Calculated properties

We ran G0W0@ωB97X-D3(BJ)//ωB97X-D3(BJ) on gaseous ZnEt2(PMe3) (name: diethyl(trimethylphosphine)zinc) (remark: not checked against measurements) and found that its binding energy of the occupied level numbered 20 from the HOMO, degenerate sets counted once is 19.1 eV, its binding energy of the occupied level numbered 21 from the HOMO, degenerate sets counted once is 23.0 eV and its binding energy of the occupied level numbered 22 from the HOMO, degenerate sets counted once is 24.7 eV. We ran G0W0@ωB97X-D3(BJ)//ωB97X-D3(BJ) on gaseous Sn(OH)(dmamp) (name: (1-dimethylamino-2-methyl-2-propoxo)(hydroxo)tin) (remark: not checked against measurements) and found that its binding energy of the occupied level numbered 20 from the HOMO, degenerate sets counted once is 20.3 eV, its binding energy of the occupied level numbered 21 from the HOMO, degenerate sets counted once is 22.0 eV, its binding energy of the occupied level numbered 22 from the HOMO, degenerate sets counted once is 22.8 eV, its binding energy of the occupied level numbered 23 from the HOMO, degenerate sets counted once is 23.6 eV, its binding energy of the occupied level numbered 24 from the HOMO, degenerate sets counted once is 24.3 eV and its binding energy of the occupied level numbered 25 from the HOMO, degenerate sets counted once is 28.8 eV. When gaseous [Al(NMe2)3]2 (name: tris(dimethylamido)aluminium dimer) is calculated with G0W0@ωB97X-D3(BJ)//ωB97X-D3(BJ) (remark: not checked against measurements), the binding energy of the occupied level numbered 20 from the HOMO, degenerate sets counted once is 15.8 eV, the binding energy of the occupied level numbered 21 from the HOMO, degenerate sets counted once is 16.2 eV, the binding energy of the occupied level numbered 22 from the HOMO, degenerate sets counted once is 16.7 eV, the binding energy of the occupied level numbered 23 from the HOMO, degenerate sets counted once is 17.0 eV, the binding energy of the occupied level numbered 24 from the HOMO, degenerate sets counted once is 19.6 eV and the binding energy of the occupied level numbered 25 from the HOMO, degenerate sets counted once is 20.3 eV. When gaseous AlCl2(OPh) (name: dichloro(phenoxo)aluminium) is calculated with G0W0@ωB97X-D3(BJ)//ωB97X-D3(BJ) (remark: not checked against measurements), the binding energy of the occupied level numbered 20 from the HOMO, degenerate sets counted once is 26.4 eV and the binding energy of the occupied level numbered 21 from the HOMO, degenerate sets counted once is 31.6 eV. We ran G0W0@ωB97X-D3(BJ)//ωB97X-D3(BJ) on gaseous SiF3(dmae) (name: (2-dimethylaminoethoxy)trifluorosilane) (remark: not checked against measurements) and found that its binding energy of the occupied level numbered 20 from the HOMO, degenerate sets counted once is 20.5 eV, its binding energy of the occupied level numbered 21 from the HOMO, degenerate sets counted once is 22.4 eV, its binding energy of the occupied level numbered 22 from the HOMO, degenerate sets counted once is 24.0 eV, its binding energy of the occupied level numbered 23 from the HOMO, degenerate sets counted once is 24.8 eV, its binding energy of the occupied level numbered 24 from the HOMO, degenerate sets counted once is 29.8 eV and its binding energy of the occupied level numbered 25 from the HOMO, degenerate sets counted once is 31.9 eV. We ran G0W0@ωB97X-D3(BJ)//ωB97X-D3(BJ) on gaseous GaMe2(hfac) (name: (hexafluoroacetylacetonato)dimethylgallium) (remark: not checked against measurements) and found that its binding energy of the occupied level numbered 20 from the HOMO, degenerate sets counted once is 22.0 eV, its binding energy of the occupied level numbered 21 from the HOMO, degenerate sets counted once is 22.3 eV, its binding energy of the occupied level numbered 22 from the HOMO, degenerate sets counted once is 22.3 eV, its binding energy of the occupied level numbered 23 from the HOMO, degenerate sets counted once is 24.1 eV, its binding energy of the occupied level numbered 24 from the HOMO, degenerate sets counted once is 24.9 eV and its binding energy of the occupied level numbered 25 from the HOMO, degenerate sets counted once is 26.0 eV.